Formula	Case	Theory	Remark	Result
(Na, Ta) co-substituted perovskite CaTiO$_{3}$ (2 Na on Ca sites and 2 Ta on Ti sites per 8 formula units)	one quasi-random cell, stress-free, space group P1, pseudocubic axes a ≤ b ≤ c	r²SCAN+rVV10	this method missed its lab check; the perovskite cell's tilts and polarity may come from its cation order; the cell is polar, so this may be a frozen ferroelectric's response; its force constants are noisier than usual	soft-mode frequency along the a axis 61 cm^-1; soft phonon frequency for polarization along b 61 cm^-1; soft-mode frequency (E ∥ c) 241 cm^-1; fractional soft-mode contribution to ε$_{ion}$ along a 0.22; Δε$_{soft}$/ε$_{ion}$ along b 0.70; relative contribution of the soft mode to the lattice dielectric constant along c 0.20
SrZrO$_{3}$ perovskite (2 N_O + 1 O vacancy per 8 f.u.)	lowest arrangement found, stress-free, space group P1, pseudocubic axes a ≤ b ≤ c	r²SCAN+rVV10	this method missed its lab check; the cell is polar, so this may be a frozen ferroelectric's response	soft-mode frequency along the a axis 229 cm^-1; soft phonon frequency for polarization along b 101 cm^-1; soft-mode frequency (E ∥ c) 42 cm^-1; fractional soft-mode contribution to ε$_{ion}$ along a 0.12; Δε$_{soft}$/ε$_{ion}$ along b 0.12; relative contribution of the soft mode to the lattice dielectric constant along c 0.10
anatase cell of 12 TiO$_{2}$ units with 4 Zn and 8 Sb occupying Ti positions	lowest arrangement found, stress-free, space group Cm, the ideal anatase cell's axes a ≤ b	PBEsol	the same calculation in r2SCAN+rVV10 missed its lab check	soft-mode frequency along the a axis 249 cm^-1; soft phonon frequency for polarization along b 210 cm^-1; soft-mode frequency (E ∥ c) 346 cm^-1
perovskite-phase SrZrO$_{3}$ with 1 magnesium and 1 tungsten co-substituted for zirconium in every 8 formula units	lowest arrangement found, stress-free, space group P-1, pseudocubic axes a ≤ b ≤ c	LDA	the same calculation in r2SCAN+rVV10 missed its lab check	soft-mode frequency along the a axis 88 cm^-1; soft phonon frequency for polarization along b 93 cm^-1; soft-mode frequency (E ∥ c) 139 cm^-1; fractional soft-mode contribution to ε$_{ion}$ along a 0.20; Δε$_{soft}$/ε$_{ion}$ along b 0.15; relative contribution of the soft mode to the lattice dielectric constant along c 0.15
(Sc, Mo) co-doped rutile TiO$_{2}$ with 2 Sc and 1 Mo on Ti sites in 16 formula units	lowest arrangement found, stress-free, space group Cm, the ideal rutile cell's axes a ≤ b	PBEsol	the same calculation in r2SCAN+rVV10 missed its lab check; the rutile cell can't hold a distortion that may lower it; functionals give different space groups; the cell is polar, so this may be a frozen ferroelectric's response; undoped rutile TiO2 comes out much too soft	soft-mode frequency along the a axis 27 cm^-1; soft phonon frequency for polarization along b 27 cm^-1; soft-mode frequency (E ∥ c) 26 cm^-1; fractional soft-mode contribution to ε$_{ion}$ along a 0.83; Δε$_{soft}$/ε$_{ion}$ along b 0.83; relative contribution of the soft mode to the lattice dielectric constant along c 0.88
Ruddlesden-Popper Sr5Ti4O13 with 2 La for Sr and 2 Sc for Ti in 2 formula units	lowest arrangement found, stress-free, space group P-1, the ideal Ruddlesden-Popper cell's axes a ≤ b	LDA	the same calculation in r2SCAN+rVV10 missed its lab check	soft-mode frequency along the a axis 109 cm^-1; soft phonon frequency for polarization along b 109 cm^-1; soft-mode frequency (E ∥ c) 193 cm^-1; fractional soft-mode contribution to ε$_{ion}$ along a 0.16; Δε$_{soft}$/ε$_{ion}$ along b 0.13; relative contribution of the soft mode to the lattice dielectric constant along c 0.15
B1 CaO with 2 substitutional Be on the Ca sublattice per 16-formula-unit supercell	one quasi-random cell, stress-free, space group P-1, pseudocubic axes a ≤ b ≤ c	LDA	the same calculation in r2SCAN+rVV10 missed its lab check	soft-mode frequency along the a axis 282 cm^-1; soft phonon frequency for polarization along b 270 cm^-1; soft-mode frequency (E ∥ c) 282 cm^-1; fractional soft-mode contribution to ε$_{ion}$ along a 0.14; Δε$_{soft}$/ε$_{ion}$ along b 0.18; relative contribution of the soft mode to the lattice dielectric constant along c 0.13
rutile TiO2 with 4 Zn for Ti and 8 Ta for Ti in 12 formula units	lowest arrangement found, stress-free, space group P42/mnm, the ideal rutile cell's axes a ≤ b	PBEsol	the same calculation in r2SCAN+rVV10 missed its lab check; undoped rutile TiO2 comes out much too soft	soft-mode frequency along the a axis 151 cm^-1; soft phonon frequency for polarization along b 151 cm^-1; soft-mode frequency (E ∥ c) 204 cm^-1; fractional soft-mode contribution to ε$_{ion}$ along a 0.19; Δε$_{soft}$/ε$_{ion}$ along b 0.19; relative contribution of the soft mode to the lattice dielectric constant along c 0.16
perovskite CaTiO3 with 4 Bi for Ca and 4 Sc for Ti in 8 formula units	one quasi-random cell, stress-free, space group Cc, pseudocubic axes a ≤ b ≤ c	r²SCAN+rVV10	this method missed its lab check; the perovskite cell's tilts and polarity may come from its cation order; the cell is polar, so this may be a frozen ferroelectric's response	soft-mode frequency along the a axis 62 cm^-1; soft phonon frequency for polarization along b 62 cm^-1; soft-mode frequency (E ∥ c) 56 cm^-1; fractional soft-mode contribution to ε$_{ion}$ along a 0.11; Δε$_{soft}$/ε$_{ion}$ along b 0.11; relative contribution of the soft mode to the lattice dielectric constant along c 0.15
CaTiO$_{3}$ perovskite (1 Sc replacing Ti, 1 H interstitial, 8-f.u. cell)	lowest arrangement found, stress-free, space group P1, pseudocubic axes a ≤ b ≤ c	PBEsol	the same calculation in r2SCAN+rVV10 missed its lab check; the cell is polar, so this may be a frozen ferroelectric's response	soft-mode frequency along the a axis 126 cm^-1; soft phonon frequency for polarization along b 65 cm^-1; soft-mode frequency (E ∥ c) 150 cm^-1; fractional soft-mode contribution to ε$_{ion}$ along a 0.30; Δε$_{soft}$/ε$_{ion}$ along b 0.76; relative contribution of the soft mode to the lattice dielectric constant along c 0.10
(111) superlattice composed of the perovskites SrZrO$_{3}$ and BaZrO$_{3}$	3 and 1 cation planes in turn, stress-free, space group P21, pseudocubic axes a ≤ b ≤ c	LDA	the same calculation in r2SCAN+rVV10 missed its lab check; the cell is polar, so this may be a frozen ferroelectric's response	soft-mode frequency along the a axis 118 cm^-1; soft phonon frequency for polarization along b 137 cm^-1; soft-mode frequency (E ∥ c) 137 cm^-1; fractional soft-mode contribution to ε$_{ion}$ along a 0.21; Δε$_{soft}$/ε$_{ion}$ along b 0.18; relative contribution of the soft mode to the lattice dielectric constant along c 0.18
oxygen-deficient Dy-doped rutile TiO$_{2}$ (2 Ti-site Dy and 1 O vacancy in 12 f.u.)	lowest arrangement found, stress-free, space group P1, the ideal rutile cell's axes a ≤ b	LDA	the same calculation in r2SCAN+rVV10 missed its lab check; the rutile cell is partly reconstructed; the rutile cell can't hold a distortion that may lower it; the cell is polar, so this may be a frozen ferroelectric's response; undoped rutile TiO2 comes out much too soft	soft-mode frequency along the a axis 266 cm^-1; fractional soft-mode contribution to ε$_{ion}$ along a 0.11; Δε$_{soft}$/ε$_{ion}$ along b 0.10
RP-type layered perovskite Ca$_{4}$Ti$_{3}$O$_{10}$	(001) film at 0% biaxial strain, space group P21/c, the ideal Ruddlesden-Popper cell's axes a ≤ b	r²SCAN+rVV10	this method missed its lab check; the Ruddlesden-Popper cell can't hold tilts that may lower it; r2SCAN+rVV10 missed a lab check of how strain shifts anatase's soft mode	soft-mode frequency along the a axis 78 cm^-1; soft phonon frequency for polarization along b 78 cm^-1; soft-mode frequency (E ∥ c) 228 cm^-1; fractional soft-mode contribution to ε$_{ion}$ along a 0.31; Δε$_{soft}$/ε$_{ion}$ along b 0.31; relative contribution of the soft mode to the lattice dielectric constant along c 0.26
perovskite SrHfO3 with 1 Bi for Sr and 1 K for Sr in 8 formula units	lowest arrangement found, stress-free, space group Pm, pseudocubic axes a ≤ b ≤ c	r²SCAN+rVV10	this method missed its lab check; the cell is polar, so this may be a frozen ferroelectric's response	soft-mode frequency along the a axis 51 cm^-1; soft phonon frequency for polarization along b 37 cm^-1; soft-mode frequency (E ∥ c) 63 cm^-1; fractional soft-mode contribution to ε$_{ion}$ along a 0.18; Δε$_{soft}$/ε$_{ion}$ along b 0.46; relative contribution of the soft mode to the lattice dielectric constant along c 0.16
perovskite BaZrO$_{3}$:(La,K) with 1 La and 1 K on the Ba sublattice, 8 formula units	lowest arrangement found, stress-free, space group P-4m2, pseudocubic axes a ≤ b ≤ c	LDA	the same calculation in r2SCAN+rVV10 missed its lab check	soft-mode frequency along the a axis 121 cm^-1; soft phonon frequency for polarization along b 121 cm^-1; soft-mode frequency (E ∥ c) 65 cm^-1; fractional soft-mode contribution to ε$_{ion}$ along a 0.23; Δε$_{soft}$/ε$_{ion}$ along b 0.23; relative contribution of the soft mode to the lattice dielectric constant along c 0.13
rock-salt MgO with 8 Zn for Mg in 16 formula units	one quasi-random cell, stress-free, space group P1, pseudocubic axes a ≤ b ≤ c	LDA	the same calculation in r2SCAN+rVV10 missed its lab check	soft-mode frequency along the a axis 372 cm^-1; soft phonon frequency for polarization along b 362 cm^-1; soft-mode frequency (E ∥ c) 357 cm^-1; fractional soft-mode contribution to ε$_{ion}$ along a 0.10; Δε$_{soft}$/ε$_{ion}$ along b 0.15; relative contribution of the soft mode to the lattice dielectric constant along c 0.19